First-principles data

formula	space group	case	method	remark	result
SrCaHf2N4	P4mm	-0.8% biaxial strain in the (001) plane	r2SCAN+D3(BJ)	-	volume per atom 15.9 Å3/atom
ordered In0.2Ga0.2Al0.6N	R3m	-	r2SCAN+D3(BJ)	-	electron effective mass m* 0.26 m₀
HgCs2F5	P4/mmm	-	AM05	-	density of states N(E) averaged over approximately EF ± 0.2 eV 0.776 states/eV per atom
ordered AlSb0.5As0.5	P-4m2	superlattice with 1/1 periodicity	DFT (PBEsol)	-	bulk modulus B 62 GPa
TiWNiAl	F-43m	-	r2SCAN meta-GGA	-	volume per atom 14.1 Å3/atom
Al2CaBa2As4	C2/m	-	PET-OMAD-S (machine-learned potential)	-	bulk modulus B 42 GPa
NiPtCuW	I-4m2	-	DFT (PBEsol)	-	density of states N(E) averaged over approximately EF ± 0.2 eV 0.782 states/eV per atom; avg. Fermi velocity vF 2.741 10⁵ m/s; Hill-averaged shear modulus GH 74.89 GPa; VRH Young's modulus 205.6 GPa; elastic stiffness c11 311.0 GPa; elastic stiffness c12 249.5 GPa
In2CaSiGe	C2/m	-	DFT (PBEsol)	without LO-TO splitting	maximum zone-center phonon frequency (no LO-TO splitting) 286 1/cm